Calculated properties

## SbOF3 (Immm, orthorhombic)
r2SCAN+rVV10 results
nearest neighbours (Sb–F): 1.87 Å
nearest neighbours (Sb–O): 1.87 Å

## ordered GaSb0.25As0.75(100) (P-43m, cubic), terminated by a half-occupied layer of As, with 2 Ga beneath, from the bulk band edges
hybrid DFT (HSE06) results
electron affinity: 4.4 eV

## Mg3MoN4 (Pmn2_1, orthorhombic), Mg vacancy (V_{Mg}), position 2a, x/a = 0, y/b = 0.16, z/c = 0
r2SCAN with HSE06 band edges results
remark: further charges may be stable
unpaired electrons (charge -1): 1
unpaired electrons (charge -2): 0.00

## NiIrO4 (I4_1md, tetragonal)
DFT (r2SCAN) results
formation energy: -1.0 eV/atom

## SrCuSF (P4/nmm), F vacancy, in the growth that favours it most
r2SCAN with HSE06 band edges results
formation energy with Fermi level in mid gap: 1.92 eV

## FeCr2Te4(100) (C2/m, monoclinic), terminated by a half-occupied layer of Fe, with 2 Te beneath
DFT (r2SCAN) results
tensile surface stress averaged over directions: 0.3 N/m

## CoCu3Al4(104) (P4/mmm, tetragonal), CoCu3Al4-terminated, with CoCu3Al4 beneath
DFT (r2SCAN) results
surface energy: 1.3 J/m2

## Si, Mn–Au complex (Mn_{i}–Au_{Si})
DFT (r2SCAN) results
transition level above valence band (+1/0): 0.32 eV
transition level above valence band (0/-1): 0.65 eV

## BaLa4Cu4FeO13(110) (P4/m, tetragonal), terminated by a half-occupied layer of BaFeO, with O beneath
DFT (r2SCAN) results
tensile surface stress averaged over directions: 0.8 N/m

## Y2S3 (Pnma, orthorhombic), F on the S site (F_{S}), 4c (0.27, 0.25, 0.19)
hybrid DFT (HSE06) results
transition level above valence band (+1/0): 1.43 eV
transition level below conduction band (+1/0): 0.02 eV

## Al7BN8 (Cm, monoclinic), Sn on the Al site (Sn_{Al}), site 4b, x/a = 0.34, y/b = 0.24, z/c = 0.17
hybrid DFT (HSE06) results
zero phonon line (hole capture at charge 0): 3.82 eV
relaxation energy (hole capture at charge 0): 1.27 eV
mean phonon energy (hole capture at charge 0): 76 meV
lower bound on the Huang Rhys factor (hole capture at charge 0): 16.8
classical barrier to nonradiative capture (hole capture at charge 0): 1.28 eV
emission peak if radiative (hole capture at charge 0): 2.55 eV

## corundum Al2O3, Fe hopping between interstitial positions, q = +2
RPA+ on HSE06's orbitals results
remark: At the highest saddle the closed shell isn't the lowest electronic state; If the spin changes on the way, to 4 unpaired electrons, the barrier in r2SCAN could be as low as 3.06 eV; If the spin changes on the way, to 4 unpaired electrons, the barrier in HSE06 could be as low as 2.54 eV; If the spin changes on the way, to 2 unpaired electrons, the barrier in r2SCAN in the smaller cell could be as low as 3.61 eV; The program warned of excitonic_instability; this method missed its lab check
migration barrier (along [0 0 1]): 4.63 eV

## cubic RuSe2, Se vacancy (V_{Se})
r2SCAN with HSE06 band edges results
unpaired electrons (charge +2): 0.00
unpaired electrons (charge +1): 1
unpaired electrons (charge 0): 0.00

## Ca3Cu2Al7(0001) (R-3m, rhombohedral), Al-terminated, with Ca beneath and, on the other side, Ca-terminated, with 3 Al beneath
DFT (r2SCAN) results
mean surface energy: 1.08 J/m²
mean tensile surface stress averaged over directions: 1.4 N/m

## AcBi3S6 (P21/m), Mn on Bi's site, site 2e at 0.34 0.25 0.9
r2SCAN+rVV10 with HSE06 band edges results
emission width at 300 K (electron capture at charge 0): 0.39 eV

## K4Na2Si6O15 (C2/c), P on Si's site, site 8f at 0.07 0.25 0.89, in the growth that favours it most
r2SCAN with HSE06 band edges results
formation energy with Fermi level at valence band top (charge +1): -2.46 eV
formation energy with Fermi level at valence band top (charge -1): 6.67 eV

## Ba2TiSnO6 (Fm-3m, cubic), La on the Ba site (La_{Ba})
r2SCAN with HSE06 band edges results
remark: further charges may be stable
transition level above valence band (+1/0): 3.74 eV
transition level below conduction band (+1/0): 0.74 eV

## ReO2F3(10-4) (P2_1/c, monoclinic), terminated by OF (out of ReO2F2), with ReOF (out of ReO2F2) and F beneath, from the bulk band edges
r2SCAN+rVV10 results
ionization potential: 9.5 eV

## BaAl4Se7(011) (Pc, monoclinic), Al-terminated, with Al and Se beneath and, on the other side, BaSe-terminated, with Al beneath
r2SCAN+rVV10 results
mean surface energy: 0.67 J/m²
mean tensile surface stress averaged over directions: 0.2 N/m

## Cu4In3AlSe8(001) (P1, triclinic), Se-terminated, with In and Se beneath, from the bulk band edges
DFT (r2SCAN) results
ionization potential: 5.1 eV

## C12H12Dy2N2O16(101) (P-1, triclinic), terminated by a half-occupied layer of H, with O beneath, from the bulk band edges
hybrid DFT (HSE06) results
remark: 4f levels left out
ionization potential: 7.8 eV

## CdAl4Sb4S (R3m, rhombohedral), Sb vacancy (V_{Sb}), Wyckoff position 3a at (0, 0, 0.95), chemical potentials most favourable to the defect
r2SCAN+rVV10 with HSE06 band edges results
remark: further charges may be stable
formation energy with Fermi level at valence band top (charge -3): 6.75 eV

## monoclinic HfO2 (P2_1/c, monoclinic), Ti–Sr complex (Ti_{Hf}–Sr_{Hf})
DFT (r2SCAN) results
metastable transition level above valence band (-1/-2): 0.61 eV

## BiCr3(BO3)4(11-23) (R32, rhombohedral), terminated by O (out of BO), with a half-occupied layer of B, Bi, a half-occupied layer of O, O, O (out of 3 O), a half-occupied layer of Cr, BO, 2 O, a half-occupied layer of O and Cr beneath, from the bulk band edges
hybrid DFT (HSE06) results
electron affinity: 2.2 eV

## ZnTe, V migration by the interstitial mechanism, zinc-blende, charge +2, unpaired electrons: 3
RPA+ on r2SCAN's orbitals results
remark: The search reached its limit of time before it had tried every likely hop, so a lower path is likelier than usual; this method missed its lab check
migration barrier (in all three dimensions): 1.45 eV

## NaBeAs(10-10) (P6_3/mmc, hexagonal), terminated by a half-occupied layer of Na, with BeAs beneath, from the bulk band edges
hybrid DFT (HSE06) results
electron affinity: 1.0 eV

## SrCuTeF (P4/nmm, tetragonal), I on the Te site (I_{Te}), at the chemical potential limit most favorable to the defect
r2SCAN with HSE06 band edges results
formation energy with Fermi level at valence band top (charge +1): 0.47 eV
formation energy with Fermi level at valence band top (charge 0): 2.64 eV
formation energy with Fermi level at valence band top (charge -1): 4.18 eV

## ScZrAu2Ga2(0001) (P-6m2, hexagonal), terminated by a half-occupied layer of Sc, with Au beneath
DFT (r2SCAN) results
outer atoms move out from slab middle (Sc): -0.41 Å

## Ba8IrO2 (C2/m), (110) surface, ending in Ba over Ba and O
r2SCAN+rVV10 results
work function: 2.4 eV

## Hägg carbide (Fe5C2), (310) surface plane, C-terminated, with Fe beneath
DFT (r2SCAN) results
tensile surface stress averaged over directions: 2.4 N/m

## Gd2Ti2O7 (C2/m), (010) surface, ending in Gd over 2 O, from the bulk band edges
hybrid DFT (HSE06) results
ionization potential: 6.4 eV

## Li3Sr2NbN4(011) (Pnnm, orthorhombic), Li-terminated, with Li and N beneath
DFT (r2SCAN) results
calculated gap at face: 2.04 eV